{"formula": "Si(111), with one H on each top Si atom, after replacing 2.6 H per nm² by Br", "case": "removal of one surface atom as SiBr2(g), 1.15 nm² cell", "xc": "RPBE//r2SCAN+rVV10", "remark": "not checked against measurements; an upper bound", "lowest-energy removal cost among the sites examined, any ligands taken off the surface [eV]": 5.32}